Calculated properties

Mg2Ir3Zn6 (C2/m) | r2SCAN | average volume per atom 14 Å³ per atom
TiIrSi (Pnma), neutral Ti vacancy, 24-atom cell, from the pure elements | r2SCAN | ΔE<sub>f</sub> 3.3 eV
δ-Al3Ni2 (P-3m1), Bi substituting for Ni, 1 in 12 | r2SCAN | density of electronic states g(E) within roughly 0.4 eV on either side of the Fermi level 0.216 states/eV per atom
In<sub>2</sub>GaAlAs<sub>4</sub> (P-4m2, tetragonal) | HISS+SOC | theoretical width of the largest electronic gap close to E<sub>F</sub> 1.394 eV | theoretical energy gap between occupied and unoccupied states 1.394 eV
RhPd<sub>4</sub>Ni<sub>4</sub>(110) surface (I4/mmm, tetragonal), film thickness 11.2 Å | HSE12 (remark: doubtful: the cells may be in different spin or electronic states, so their differences needn't come from the stated change) | WF 4.5 eV
Zr2Si (I4/mcm), Nb substituting for Si, 1 in 8 | r2SCAN+SOC | density of electronic states g(E) within roughly 0.4 eV on either side of the Fermi level 0.683 states/eV per atom
BaY<sub>3</sub>Ru (P6<sub>3</sub>/mmc, hexagonal), neutral missing Y atom, relative to the pure elements, supercell of 30 atoms | PET-OMat-S (machine-learned potential) | ΔE<sub>f</sub> 2.0 eV
Y<sub>2</sub>HfN<sub>3</sub>(10-10) surface (P-3m1, trigonal), film thickness 8.6 Å | r2SCAN+SOC (remark: doubtful: it includes the strain energy of another functional's geometry) | surface energy γ 2.3 J/m^2
Sc3BiSe6 (P21/m) | PET-OMat-S (machine-learned potential) | average volume per atom 24 Å³ per atom
CaPd<sub>2</sub>Ag<sub>4</sub> (I4/mmm, tetragonal), neutral Ag antisite on the Pd site, relative to the pure elements, supercell of 28 atoms | optB86b-vdW (remark: doubtful: it includes the strain energy of another functional's geometry) | ΔE<sub>f</sub> 0.2 eV
Ca<sub>2</sub>RuRhO<sub>6</sub> (C2/m, monoclinic) | PBEsol | minimum interatomic distance 1.907 Å
Sr<sub>2</sub>Pt<sub>4</sub>Ga<sub>3</sub>Si (C222, orthorhombic), Ge-for-Ga substitution (4-fold site), 1 out of 9 | optB88-vdW (remark: doubtful: it includes the strain energy of another functional's geometry) | substitutional energy 0.4 eV
Cr<sub>2</sub>Hf<sub>2</sub>C<sub>3</sub> (C2/m, monoclinic) | HSE06 (remark: doubtful: it includes the strain energy of another functional's geometry) | formation energy from the elements -0.3 eV per atom
MnCo<sub>2</sub>Sn (P4/mmm, tetragonal), Ge-for-Sn substitution, 25% Ge doping | HSE12s | density of electronic states g(E) within roughly 0.4 eV on either side of the Fermi level 0.393 states/eV per atom | electron spin polarization in an energy window around E<sub>F</sub> -44.40 % | M<sub>tot</sub> per cell 27.87 Bohr magnetons | largest atomic spin magnetic moment 3.989 Bohr magnetons
beta-Mg<sub>2</sub>Si(311) surface, film thickness 17.2 Å | rSCAN | IP 3.9 eV
Hf<sub>4</sub>CoBi<sub>2</sub>(100) surface (I4/mcm, tetragonal), film thickness 10.9 Å | PET-OMat-S (machine-learned potential) | surface energy γ 1.1 J/m^2
Ta<sub>2</sub>NbMo<sub>2</sub>S<sub>10</sub> (P1, triclinic), N-for-S substitution (site 5 of 10), 1 out of 20 | rVV10 | density of electronic states g(E) within roughly 0.4 eV on either side of the Fermi level 0.376 states/eV per atom
CsClF<sub>6</sub>(11-20) surface (R-3m, rhombohedral), film thickness 5.7 Å | r2SCAN | mean distance to the closest neighbouring atom 1.946 Å | z<sub>max</sub> − z<sub>min</sub> of the slab's atomic positions 5.631 Å | minimum interatomic distance 1.739 Å
NaO<sub>3</sub>(010) surface (Imm2, orthorhombic), film thickness 8.1 Å | HSE06 (remark: doubtful: it includes the strain energy of another functional's geometry) | surface energy γ 0.5 J/m^2
Ta6Ni7 (R-3m) | HISS | density of electronic states g(E) within roughly 0.4 eV on either side of the Fermi level 0.724 states/eV per atom
Sc<sub>2</sub>Ni<sub>3</sub>SnGe (Pm, monoclinic) | MACE-MPA-0 (machine-learned potential) | average volume per atom 16 Å³ per atom
In<sub>2</sub>Ga<sub>3</sub>As<sub>4</sub>Sb (I-4m2, tetragonal), neutral Ga antisite on the In site, relative to the pure elements, supercell of 30 atoms | r2SCAN | ΔE<sub>f</sub> -0.2 eV
Mg<sub>2</sub>InBi(100) surface (Pmmn, orthorhombic), film thickness 13.3 Å | r2SCAN (remark: doubtful: the cells may differ in a second way, such as a distortion that only some of them made, so their differences needn't come from the stated change) | mean distance to the closest neighbouring atom 3.127 Å | z<sub>max</sub> − z<sub>min</sub> of the slab's atomic positions 10.82 Å | minimum interatomic distance 3.106 Å
Ti<sub>4</sub>FeNi (P4/mmm, tetragonal) | PET-OMat-S (machine-learned potential) | formation energy from the elements -0.3 eV per atom
CaAl<sub>2</sub>O<sub>4</sub> (P2<sub>1</sub>/m, monoclinic) | revTPSS | theoretical smallest direct gap 5.254 eV
Rh<sub>3</sub>BSn (P4/mbm, tetragonal) | HSE06 | density of electronic states g(E) within roughly 0.2 eV on either side of the Fermi level 0.180 states/eV per atom
MgCd3Se3Te (P3m1), (11-20) surface, 6.5 Å film | HISS | theoretical bandgap 2.9 eV
Fe<sub>3</sub>Si<sub>4</sub>(010) surface (C2/m, monoclinic), film thickness 5.4 Å | PBEsol | WF 4.7 eV
Ta<sub>5</sub>Fe (P4/mmm, tetragonal) | PBEsol | elastic stiffness coefficient c<sub>13</sub> 165.7 GPa | elastic stiffness coefficient c<sub>33</sub> 297.5 GPa | elastic stiffness coefficient c<sub>44</sub> 73.07 GPa | largest atomic spin magnetic moment 0.805 Bohr magnetons | VRH Poisson's ratio 0.353 | longitudinal acoustic velocity (polycrystalline average) 4.365 km/s
HgS(100) surface (Pmmn, orthorhombic), film thickness 8.4 Å | PBEsol | E<sub>vac</sub> − E<sub>CBM</sub> 4.9 eV
Ni<sub>2</sub>Al<sub>5</sub> (C2/c, monoclinic) | PBEsol | minimum optical phonon frequency ω<sub>min</sub> at the Γ point (imaginary modes negative) 110.1 1/cm
TiNbCo<sub>16</sub> (C2/m, monoclinic) | MACE-MPA-0 (machine-learned potential) | isotropic shear modulus μ (Hill approximation) 89.48 GPa | VRH Young's modulus 231.8 GPa | frequency of the highest optical mode at Γ in the computed cell 245.8 1/cm | ΔH<sub>mix</sub> relative to TiCo<sub>8</sub> (I4/mmm) and NbCo<sub>8</sub> (I4/mmm) 0.561 meV/atom | VRH Poisson's ratio 0.295 | longitudinal acoustic velocity (polycrystalline average) 5.951 km/s